Calculated properties

| formula | system | functional | remark | result |
|---|---|---|---|---|
| clean (111) surface of Cu2O | surface Cu atom (bonded to O, and to O of the adsorbate; 0.6 Å below the adsorbate-free surface's top heavy atom) beside reacted MeSO3H (split into CH3O3S (on Cu) and H (on O)), coverage 0.81 per nm² | HSE06 ΔSCF on r2SCAN+rVV10 geometries | its lab check passed, but had no case like this; another termination may be more stable; the surface is metastable, as it has a lower form; includes a rearrangement of the slab; other products may be lower; less sure for a transition metal in a compound | Cu 2p3/2 chemical shift referenced to the substrate's own Cu 2p3/2 line 0.21 eV |
| Si3N4/Al0.25Ga0.75N (polar faces) | N atom (bonded to 2 Si at 1.64 to 1.66 Å with an angle of 152°; 0.0 Å from the defect's centre; 3.5 Å into the amorphous Si3N4 from the interface at the N face (000-1) of Al0.25Ga0.75N) at an N dangling bond (backed by two Si) (charge -1; 3.5 Å into the amorphous Si3N4 from the interface at the N face (000-1) of Al0.25Ga0.75N) in a stack | HSE06 | one small model of the interface | q_N (IAO, ground state) -1.19 e |
| bare Ru(0001) | ordered monolayer of the alcohol C10H5F17O (R-OH → RO* + ½ H2, R = 1H,1H,2H,2H-perfluorodecyl), 2.65 molecules per nm², 1 per cell | optB88-vdW on rev-vdW-DF2 geometries | not checked against measurements | ΔE_rxn per molecule (vs uncoated surface + gas, negative if favourable) -1.97 eV |
| β-ZrF4 (100) surface | reaction Zr(CH3COO)* + F* + CH3COOH(g) → Zr(CH3COO)2* + HF(g) at a top Zr atom (originally bonded to 6 F), 1.54 nm² cell | rev-vdW-DF2//r2SCAN+rVV10 | not checked against measurements | reaction energy of the ligand's uptake -0.23 eV |
| Bi at the coincidence interface of Cu(111) with Si-terminated 3C-SiC(111) | one solute atom per 0.72 nm², matched at 13:9 surface cells, rotated by 13.9°, SiC strained by -1.4% and -1.4% | RPBE | the same calculation in r2SCAN missed its lab check; an idealized interface, with no sites tried inside the SiC; the conductor would break within itself first | Rice-Wang embrittlement energy per solute atom, signed negative for embrittlers and positive for cohesion enhancers, solute ending up on the Cu fracture surface -1.60 eV |
| single Au adatom at a triangular-microfacet step edge (B step) on the (111) face of Al | - | transition-state theory on r2SCAN+rVV10 | this method missed its lab check on barriers | k_hop,down per path (T = 25 °C) 6.3e+07 s⁻¹; k_hop,down per path (T = 100 °C) 4.9e+08 s⁻¹; k_hop,down per path (T = 250 °C) 5.1e+09 s⁻¹; k_hop,down per path (T = 400 °C) 1.8e+10 s⁻¹ |
| SiHN(C(CH3)(NCH3))(CH3)* → Me-amd* + SiH* step on NiSi(010) (Ni/Si termination, axes b < a < c) | Me-amd: N,N'-dimethylacetamidinate | harmonic transition-state theory on RPBE//rev-vdW-DF2 | - | log10(kf/s⁻¹) at 200 °C 10.2; log10(kf/s⁻¹) at 300 °C 10.7; log10(kf/s⁻¹) at 400 °C 11.1; log10(k_rev/s⁻¹) at 300 °C, per site at unit coverages 1.3 |
| gas-phase conversion of MoCl3I2 to MoCl2I3 via protonolysis by HI with release of HCl | - | CCSD(T)//ωB97X-D3(BJ) | the same calculation in ωB97M-V missed its lab check on transition metals' reaction enthalpies | heat of reaction ΔH at 298 K -13.4 kJ mol⁻¹ |
| 4H-SiC(0001) with every top-layer Si capped by one OH | reaction O-H* + InMe3 → O-InMe2* + CH4 (first ligand exchange), 0.98 nm² cell | transition-state theory on r2SCAN+rVV10 | this method missed its lab check on barriers; on the hexagonally stacked one of this polytype's two terraces | base-10 log of the elementary-step rate constant, in s⁻¹, from the adsorbed initial state at 300 °C 8.7; base-10 log of the elementary-step rate constant, in s⁻¹, from the adsorbed initial state at 400 °C 9.2 |
| a-In–Ga–Zn–O with cation ratio In:Ga:Zn = 2:1:3 | O atom (neighbours Ga at 1.88 Å (which has 4 O), Zn at 2.00 Å (4 O), In at 2.14 Å (5 O), In at 2.38 Å (6 O)), defect-free, quenched sample 7 | HSE06 ΔSCF on r2SCAN geometries | not checked against measurements; a learned potential made the glass | O 1s XPS binding energy shift vs. the mean over O atoms in the defect-free film 0.32 eV |
| a-In–Ga–Zn–O with cation ratio In:Ga:Zn = 3:2:1 | O atom (of a hydroxyl; neighbours Ga at 1.87 Å (which has 4 O), In at 2.18 Å (6 O); H at 1.028 Å; 1.03 Å from the defect) at interstitial H (charge +1; as a hydroxyl; nearest metals Ga at 2.3 Å, Zn at 2.5 Å, Ga at 2.7 Å, In at 2.7 Å and Ga at 3.0 Å) | LAK with a full core hole on r2SCAN geometries | such values missed their lab check; a learned potential made the glass | shift in the O K-edge absorption threshold with respect to the same atom without the defect 1.62 eV; O K-edge absorption centroid shift relative to the same atom without the defect 1.26 eV |
| gaseous AlF3(NHMe2) | name: (dimethylamine)trifluoroaluminium | G0W0@ωB97X-D3(BJ)//ωB97X-D3(BJ) | not checked against measurements | binding energy of occupied level 14 counted down from the HOMO, degenerate levels counted once 18.8 eV; binding energy of occupied level 15 counted down from the HOMO, degenerate levels counted once 22.9 eV; binding energy of occupied level 16 counted down from the HOMO, degenerate levels counted once 24.6 eV; binding energy of occupied level 17 counted down from the HOMO, degenerate levels counted once 30.5 eV; binding energy of occupied level 18 counted down from the HOMO, degenerate levels counted once 35.5 eV |
| amorphous In-Ga oxide (In:Ga = 1:1) | O atom (bonded to 1 In and 2 Ga; 3.96 Å from the defect) at an O vacancy (charge 0; the missing O was bonded to 3 In and 1 Ga; nearest metals In at 1.7 Å, In at 2.0 Å, In at 2.4 Å, Ga at 2.4 Å and Ga at 3.4 Å) | HSE06 on r2SCAN geometries | such values missed their lab check; a learned potential made the glass; the sign means little, as η is near 1 | ¹⁷O quadrupole coupling C_Q (eQV_zz/h) -4.20 MHz |
| aqueous SiF3-N(CH3)SiH3 + HF reaction (Si–N cleavage, SiCN cluster model) | 3 further explicit waters, etchant at 1 mol/L, associative path | r2SCAN-D4/SMD//B3LYP-D4 | this method missed its lab check; in ωB97M-V/SMD it lies below a neighboring minimum, so is no barrier from that side | Gibbs free energy change from the isolated reactants to the second transition state (hydrogen transfer) at 25 °C -1.0 kJ mol⁻¹ |
| V_N–2H complex near the Si3N4/Si(001) interface | 3.7 Å into the amorphous Si3N4 from interface 1 | HISS | one site in one model; the passivant doesn't stay bonded at the defect; not checked against measurements | E(products) − E(reactants) for passivation by atom exchange with molecular H2, with εF at silicon midgap -0.80 eV |
| a parallel bilayer of GaS in AbbA BccB stacking | at +4% biaxial strain, sites lettered from the bottom, anions in capitals | rev-vdW-DF2 | not checked against measurements | valence band edge referenced to the upper vacuum level -5.984 eV; CB edge position vs. top vacuum level -4.812 eV |
| GaSb (F-43m) with Te on 6.25% of the Sb sites (1.1×10²¹ cm⁻³) | periodic array of neutral dopants, at the undoped r2SCAN+rVV10 lattice, no spin-orbit coupling | HSE06 on r2SCAN geometries | not checked against measurements | number of free electrons per dopant atom 1; calculated host Eg without dopants 0.838 eV |
| Si-terminated C49-TiSi2(021) with Sc in place of one Si atom in the top plane | axes a < c < b | r2SCAN+rVV10 on rescaled rev-vdW-DF2 geometries | the same calculation in rev-vdW-DF2 missed its lab check on pure metals; the real surface would probably be partly covered by its own adatoms | E_sub (Sc replacing Si, solid Sc and Si as references) -0.18 eV; impurity segregation energy, E(this site) − E(same site type 5.4 Å deep) -1.28 eV |
| HCOOH on the Ir(111) surface at a hexafluoroacetylacetonate precoverage of 1.9 nm⁻² | 1.61 nm² cell, hfac: hexafluoroacetylacetonate | optB88-vdW//rev-vdW-DF2 | the same calculation in rev-vdW-DF2 missed its lab check on clean surfaces | adsorption energy, with more negative values meaning stronger binding -0.85 eV |
| I adatom on I-precovered (6.5 per nm²), Si-terminated tetragonal MoSi2(112) | 1.24 nm² cell | r2SCAN+rVV10//rev-vdW-DF2 | the same calculation in rev-vdW-DF2 missed its lab check on clean surfaces; the surface itself rearranges; the layer rearranges into a higher form than its reference, and a lower one may exist; the layer has a lower arrangement that the search missed | adsorption energy, with more negative values meaning stronger binding -1.91 eV; ΔΔE_ads vs. clean surface (positive = weaker binding) 0.88 eV |
| solid Ni(C9H21Si2)2 (C9H21Si2 has SMILES C[Si](C)(C)C=C[CH-][Si](C)(C)C) | molecular crystal, space group P21/c, 4 formula units per primitive cell, an ordered model of a disordered crystal | rev-vdW-DF2 | - | density 1.122 g cm⁻³; length of the crystallographic unique axis 10.137 Å |
| interstitial O near the interface of HfO2 on GaN(0001) | 3.3 Å into the GaN from interface 1, the Ga face, (0001), of GaN against HfO2, bonded to 4 Ga at charge +2, bonded to 2 Ga + 1 N at charge 0 | r²SCAN | one site in one model; shallow levels aren't counted; includes a wider rearrangement of the stack; the defect moves or rebonds away from this site | charge state with minimum formation energy at the GaN VBM 2 e; stable defect charge state at EF = EC of GaN 0.00 e |
| P diffusion along the Σ11 (113)[1-10] symmetric tilt grain boundary in fcc Rh | - | RPBE | the same calculation in r2SCAN missed its lab check | Q along [1-10] (formation + migration) 2.01 eV; Q along [33-2] (formation + migration) 2.34 eV; activation energy in the easiest direction minus the bulk value 0.11 eV; ΔQ + E_seg for the direction of lowest activation energy, with ΔQ = Qgb − Q_bulk -0.74 eV |
| hydroxylated wurtzite ZnO(0001), with 5.6 bridging OH per nm² | surface Zn atom (bonded to 3 O, and to N of the adsorbate; 1.3 Å below the adsorbate-free surface's top heavy atom; one of 3 alike) beside the adsorbed product of the step OH* + N2H4 → NHNH2* + H2O, coverage 0.92 per nm² | PBEsol ΔSCF on r2SCAN+rVV10 geometries | the slab has an unscreened polarization field; the slab's own field lowers the top's lines by roughly 0.2 eV against the substrate's; its calibration, in a metal, may not carry over; the product may have lower forms | binding energy Eb of the zinc 2p3/2 level with respect to the vacuum level of the surface without adsorbates (calibrated to one measured line) 1024.24 eV |